Computed values

interstitial O defect in the near-interface region of an amorphous HfO2/monolayer WS2 stack, 0.3 Å into the monolayer WS2 from interface 1, bonded to 3 Hf at charge +1, bonded to 3 Hf at charge -2 by HSE06+D3(BJ) (remark: one site in one model; its depth differs with its charge; this method missed its lab check) => isotropic part of the 17O hyperfine tensor at the atom with the largest spin, charge state -1 -49.5 MHz
H3O⁺-assisted cleavage of the Y–O bond by HF in water for the Y(OH)2(H2O)-OY(OH)2(H2O) cluster model of Y2O3, reactants plus 3 explicit H2O, preformed etchant complex conc. 1 M, incoming group attaches to the metal first by ωB97M-V/C-PCM//B3LYP-D4 (remark: this method missed its lab check; the change with temperature is unreliable; the metal has fewer neighbors than in many solids, so may react far more easily than its film; the metal may hold too few waters; ωB97M-V's barriers on metals are below measured ones; forms with a further bridge, which can be much lower, were left out) => log10 of the pseudo-first-order Eyring rate constant per bond in s⁻¹ at 80 °C and 1 mol/L preassociated etchant 4.6
gaseous V(NtBu)H3, name: (tert-butylimido)trihydridovanadium by ωB97M-V//ωB97X-D3(BJ) => nitrogen 2p content of the orbital vacated by vertical electron removal 48 %, vanadium 3d content of the orbital vacated by vertical electron removal 29 %, carbon 2p content of the orbital vacated by vertical electron removal 16 %, hydrogen 1s content of the orbital vacated by vertical electron removal 4 %, r_rms of the orbital vacated on vertical ionisation 1.6 Å
rutile SnO2, Ni_Sn defect, charge +1, spin 1/2, about C2v symmetry, nucleus: Sn with 6 O at 2.05 to 2.11 Å, 4.13 Å from the atom with the most spin, mean of 4 alike by r²SCAN on HSE06 geometries => local spin population from Voronoi analysis -0.001 electrons
otherwise clean InSb(110) surface, reaction H* + H* → H2(g) (recombinative desorption) at two top atoms that face each other across a trough (In-H and Sb-H), 1.80 nm² supercell by r²SCAN+rVV10 => ZPVE correction to the activation barrier -0.08 eV, ZPE contribution to the reaction energy, taken to the separated products -0.06 eV
orthorhombic antipolar HfO2 (space group No. 61, Pbca) containing indium on 6.25% of its cation sites and charge-balancing oxygen vacancies on 1.56% of its O sites, polar-phase (001) in-plane lattice, ε_∥ = +2%, this phase in its lowest-energy epitaxial orientation, single quasirandom Hf30In2O63 supercell by HSE06 on r²SCAN+rVV10 geometries (remark: not checked against measurements) => calculated VBM–CBM gap (counting any defect levels) 5.19 eV
Ru(0001) + 1/4 ML O (hcp hollows, 2×2), band of the umbrella of CH3 bonded to Pt (the higher in wavenumber of 2 such; one mode per cell) at the reacting site after the step Pt(MeCp)Me3 → C9H15Pt* + H* (Pt(MeCp)Me3 dissociates at a C-H bond of the ring's methyl), 1.0 nm² surface cell by DFT-PBEsol (remark: such values missed their lab check in r2SCAN+rVV10; the product may have lower forms) => harmonic normal-mode frequency 1225 cm-1
the reaction ZrF4* + SiI3* → ZrF3* + SiFI3* on Si-terminated ZrSi2(021) (axes c < a < b) by harmonic transition-state theory on optB88-vdW//rev-vdW-DF2 (remark: the same calculation in rev-vdW-DF2 missed its lab check on barriers; further bonds break past the saddle) => log10(k_f/s⁻¹) at 200 °C, per site at unit coverages 3.9, log10(k_f/s⁻¹) at 300 °C, per site at unit coverages 5.5, log10(k_f/s⁻¹) at 400 °C, per site at unit coverages 6.7, log10 of the backward rate constant in site⁻¹ s⁻¹ at 300 °C and unit coverages 12.5
an O vacancy with added F near the interface of amorphous La2O3 on amorphous SiO2, 1.8 Å into the amorphous La2O3 from interface 1 by DFT-HSE06 (remark: one site in one model; a lower electronic state wasn't relaxed; not checked against measurements) => binding energy (positive if bound) relative to interstitial F 5.2 Å into the amorphous La2O3, Fermi level at the CBM of amorphous La2O3 0.19 eV
ScF3 (100) facet at its site of sixfold coordination, reaction Sc* + 3 F* + HBr(g) → Sc vacancy + ScF2Br(g) + HF(g) at a top Sc atom (originally bonded to 6 F), 1.62 nm² supercell by r²SCAN+rVV10 (remark: this method missed its lab check on which materials etch; includes a rearrangement of the surface; the vacancy's form may be peculiar to r2SCAN+rVV10) => total reaction energy per atom removed 4.63 eV
diamond-cubic Ge in Fd-3m, Bi on Ge's site next to P on Ge's site, at the measured lattice, charge +1, spin 1/2, about Cs symmetry, nucleus: P with 3 Ge at 2.37 to 2.38 Å and 1 Bi at 2.76 Å, part of the defect and with the most spin by r²SCAN on HSE06 geometries (remark: this charge is never the stable one) => local spin population from Voronoi analysis 0.231 electrons
silicon-rich hydrogenated amorphous silicon nitride (SiN:H) with 13% H (modelled as Si52N56H16), reaction Si-Si + NH3 → Si-NH2 + H-Si of one molecule with one Si-Si bond, at one 2.43 Å bond picked for a low transition state, with the attacked Si bonded to 3 N and 1 Si, and the leaving Si to 1 H, 2 N and 1 Si at angles of 106°, 110° and 117° to the bond by r²SCAN+rVV10 (remark: this method missed its lab check on reaction energies; the glass is a bond-switching model; other bonds change too) => energy of the product minus that of the free molecule plus the empty glass -0.41 eV
hexagonal Co in P6_3/mmc, hexagonal, (0001) cleavage with V replacing Co atoms at the fracture plane, Γ_V = 4.78 nm⁻² (1 per 4 primitive 2D cells), cell charge q = 0, cleaved between atomic planes spaced by 1.98 Å by DFT-PBEsol => maximum local magnetic moment at a rigid opening of 0.57 Å 1.74 μB
reaction W(cyclo[CCHCHCHCH])(Cp)* → W(Cp)* + cyclo[CCHCHCHCH]* on W(110) by harmonic transition-state theory on rev-vdW-DF2 (remark: this method missed its lab check on barriers; an adsorbate's ring lies on the surface, and has nearly left its metal) => log10 of the rate constant of the forward reaction in s⁻¹ at 200 °C 3.0, log10 of the rate constant of the forward reaction in s⁻¹ at 300 °C 4.7, log10 of the rate constant of the forward reaction in s⁻¹ at 400 °C 6.0
amorphous oxide with a metal composition of In:Ga:Zn = 4:1:1, O atom (bonded to 3 In; 3.10 Å from the defect) at an O vacancy holding one H (charge +1; as H on metal; the missing O was bonded to 4 In; nearest metals In at 2.1 Å, In at 2.3 Å, In at 2.5 Å, In at 2.6 Å and Ga at 3.3 Å) by DFT-r2SCAN (remark: not checked against measurements; a learned potential made the glass; without the cell's charged background, about 0.2 eV higher per unit of positive charge; with the core hole its sign may differ) => O 1s binding energy shift in the initial-state approximation, relative to the O mean in the pristine film 0.23 eV, initial-state chemical shift of the O 1s XPS binding energy from the same atom's defect-free value 0.11 eV
splitting of surface-bound SiH2Cl2 into adsorbed SiHCl2 and one hydrogen adatom on the silicon-terminated (10-12) face of TaSi2 precovered with 17.7 tantalum atoms per square nanometer, supercell area of 1.53 nm² by optB88-vdW//rev-vdW-DF2 (remark: the same calculation in rev-vdW-DF2 missed its lab check on clean surfaces' barriers; the layer has a lower arrangement that the search missed; the barrier may be far too high, as the path may not begin at the reactant's lowest pose; the saddle is mainly another motion than the bond's breaking; the clean surface's value is doubtful; further bonds break past the saddle; it binds differently on the clean surface) => transition-state energy relative to that on the clean surface, both referenced to the gas phase -0.14 eV
polar orthorhombic (Pca21) ZrO2 with S on 1.56% of the anion sites, stress-free, Zr32O63S cell, uniform polarization reversal with the polar and spacer layers swapping roles by r²SCAN+rVV10 (remark: the band's highest image may be no saddle) => transition-state cell volume normalised by the number of cation sites 34.54 Å^3, calculated VBM–CBM gap (at the transition state) 3.92 eV
a-InZnO (In:Zn = 1:3), O atom (bonded to 2 In and 2 Zn; 2.57 Å from the defect) at an O vacancy holding one H (charge -1; as H on metal; the missing O was bonded to 1 In and 3 Zn; nearest metals In at 1.7 Å, Zn at 1.9 Å, Zn at 2.0 Å, Zn at 2.2 Å and Zn at 3.1 Å) by DFT-r2SCAN (remark: not checked against measurements; a learned potential made the glass; it may ionize in a larger cell; metals trap two of the electrons, and in HSE06 such forms are almost never as stable as charge +1; without the cell's charged background, about 0.2 eV higher per unit of positive charge; with the core hole its sign may differ) => O 1s binding energy shift in the initial-state approximation, relative to the O mean in the pristine film 0.11 eV, initial-state chemical shift of the O 1s XPS binding energy from the same atom's defect-free value -0.12 eV
monoclinic ZrO2 in P2_1/c, monoclinic, N_i defect, total spin moment of 0 μB in the +1 charge state and 1 μB in the 0 charge state, with a metastable structure in the +1 charge state by HSE06 + one-dimensional multiphonon theory (remark: a lower electronic state was found; one charge is never the lowest (negative U); the carrier changes its orbital on the way; one vibration describes it poorly; from an extrapolated curve; other routes probably dominate; such values missed their lab check badly, and real capture can be far faster) => direct non-radiative multiphonon capture cross-section for electrons at 300 K, defect initially in charge state +1 8.1e-22 cm², direct non-radiative multiphonon capture cross-section for electrons at 450 K, defect initially in charge state +1 2.2e-20 cm², nonradiative electron capture coefficient at 300 K, direct multiphonon emission, for a center initially in charge state +1 5.4e-15 cm³/s, E_a of the electron capture cross section around 300 K, defect initially in charge state +1 0.24 eV
a single Sb adatom on bare GaN(10-10) by transition-state theory on HSE06//r²SCAN+rVV10 with r²SCAN+rVV10's prefactor (remark: the same calculation in r2SCAN+rVV10 missed its lab check on barriers; assumes that the spin changes freely along the path) => jump rate per path along the easiest diffusion direction at 25 °C 3.6e-05 s⁻¹, jump rate per path along the easiest diffusion direction at 100 °C 0.088 s⁻¹, jump rate per path along the easiest diffusion direction at 250 °C 640 s⁻¹, jump rate per path along the easiest diffusion direction at 400 °C 88000 s⁻¹
amorphous oxide with a metal composition of In:Ga:Zn = 1:4:1, In atom (bonded to 6 O; 2.82 Å from the defect) at interstitial H (charge -1; as a hydroxyl; nearest metals Ga at 2.4 Å, Ga at 2.7 Å, In at 2.8 Å, In at 3.0 Å and Ga at 3.1 Å) by DFT-r2SCAN (remark: not checked against measurements; a learned potential made the glass; metals trap two of the electrons, and in HSE06 such forms are almost never as stable as charge +1; without the cell's charged background, about 0.2 eV higher per unit of positive charge; with the core hole its sign may differ) => In 1s binding energy shift in the initial-state approximation, relative to the In mean in the pristine film -0.25 eV, initial-state chemical shift of the In 1s XPS binding energy from the same atom's defect-free value -0.21 eV
gas-phase ligand exchange Ni(Me-amd)2 + BH3 → NiH(Me-amd) + BH2N(C(CH3)(NCH3))(CH3), Me-amd: N,N'-dimethylacetamidinate by PW6B95-D3(BJ) on a saddle from the learned potential OrbMol-v2 (remark: not checked against measurements; DFT didn't confirm this saddle) => E(TS2) − E(separated reactants), triplet path, step 2 of 2 -67.4 kJ mol⁻¹
cubic Y2O3, Al_Y-O_i associate, charge +2, on the Y site with 6 O at 2.25 to 2.33 Å, atom: Al with 5 O at 1.83 to 1.95 Å, part of the defect by r²SCAN ΔSCF (remark: such values missed their lab check, which had only other elements) => Al 2p XPS chemical shift vs. Al on the Y site (q = 0) 0.87 eV, initial-state Al 2p binding-energy shift with respect to the Al_Y defect with charge 0 0.91 eV, final-state component of the Al 2p CLS (vs. Al_Y with q = 0) -0.04 eV
H3O⁺-assisted cleavage of the Si–N bond of Si(NH2)2(OH)-NH2 (a Si3N4 model cluster) by H3PO4 in water, with 3 extra water molecules treated explicitly, 1 mol L⁻¹ preassembled etchant, via an associative pathway by ωB97M-V/SMD//B3LYP-D4 (remark: this method missed its lab check) => ΔE_elec of the reactant complex vs. separated reactants -116.3 kJ mol⁻¹, electronic energy of adduct IM1 with respect to the separated reactants -194.0 kJ mol⁻¹, electronic energy of TS2 (H transfer) relative to the separated reactants -178.8 kJ mol⁻¹, electronic energy of the addition intermediate Int2 relative to the separated-reactant asymptote -197.9 kJ mol⁻¹, relative electronic energy of TS3 (Si–O bond forming, separated reactants = 0) -169.8 kJ mol⁻¹, electronic energy of INT3 (adduct) relative to the separated reactants -226.3 kJ mol⁻¹
reconstruction of the clean β-phase Si3N4 (0001) face, decorated with 5.3 hydrogen adatoms per nm², 1.50 nm² supercell by r²SCAN+rVV10 (remark: a rebuilt layer, which a real surface needn't reach) => valence-band maximum (VBM) of the upper half-slab on the absolute vacuum scale -5.51 eV, CBM of the slab's upper half vs. vacuum -1.44 eV
orthorhombic Cu3Al in Pmmn, orthorhombic, unsupported 0.45-nm-thick nanosheet with (001) faces, made, a shorter than b, 4 atomic layers, Al/Cu-terminated on both faces, cut 0.77 Å above the next Cu layer, 300 K, current along [100] by PBEsol on rescaled r²SCAN geometries (remark: not checked against measurements) => ballistic conductance per unit width G/W 6.62 G₀/nm, G_ballistic/A 1.15 ×10¹⁵ S/m², (G_bal/A)/(G_bal/A)_bulk 1.09, CRTA conductivity divided by the bulk value at identical τ 0.993
amorphous In-Ga-Zn oxide (In:Ga:Zn = 2:1:2), O atom (bonded to 4 Zn; to 1 Ga and 3 Zn without the defect; 3.79 Å from the defect) at interstitial H (charge +1; as a hydroxyl; nearest metals Zn at 2.5 Å, Zn at 2.6 Å, In at 2.8 Å, In at 2.8 Å and In at 3.2 Å) by HSE06 on r²SCAN geometries (remark: such values missed their lab check; a learned potential made the glass; includes a lasting rearrangement of the glass) => C_Q (e²qQ/h) of ¹⁷O 1.79 MHz
MoOBr3* dissociation to MoBr3* + O* over the hexagonal MoSi2(10-11) surface with Si termination by rev-vdW-DF2 (remark: further bonds break past the saddle) => transition-state Mo–O bond length for the bond being broken 2.93 Å, modulus of the imaginary harmonic frequency of the transition structure on a rigid slab 15 cm-1, q_ads(TS), net Bader charge -2.01 e, zero-point vibrational energy correction to the forward reaction barrier -0.01 eV
cyclo-CH2CH2CHCHCH2CHCHCH adsorbed on Pt(111) by rev-vdW-DF2 => Bader charge on the adsorbate (net) 0.18 e, Δφ on adsorption at 1.29 nm² per adsorbate -1.26 eV, highest-frequency harmonic mode of the adsorbate 2989 cm-1
Al2O3-on-Al0.25Ga0.75N heterostructure with (0001) substrate orientation, Al atom (bonded to 1 H at 1.60 Å and 3 O at 1.72 to 1.80 Å; bonded to the added H; 4.3 Å into the amorphous Al2O3 from the interface at the Ga face (0001) of Al0.25Ga0.75N) at interstitial H (charge -1; 3.4 Å into the amorphous Al2O3 from the interface at the Ga face (0001) of Al0.25Ga0.75N) in a stack by HSE06 ΔSCF (remark: atoms' shifts narrowly missed their lab check; one small model of the interface; the glass has partly ordered; the frozen core made Al's shifts 12% off in test molecules; includes this model's interface dipole) => Al 2p core-level shift relative to the mean binding energy inside defect-free Al0.25Ga0.75N 1.01 eV
atomic H adsorbate on Si-terminated IrSi(011), indexed with b < a < c, with a preadsorbed I density of 8.9 per nm², supercell area of 1.57 nm² by rev-vdW-DF2 (remark: this method missed its lab check on clean surfaces) => H2(g)-referenced formation energy -0.46 eV, ΔΔE_ads vs. clean surface (positive = weaker binding) -0.10 eV
reaction Al(Me-amd)I2* → AlI2* + Me-amd* on Al/Cu-terminated θ-CuAl2(101), Me-amd: N,N'-dimethylacetamidinate by optB88-vdW//rev-vdW-DF2 (remark: this method puts whole depositions too far uphill) => ΔE_r (each adsorbed species calculated separately) 0.40 eV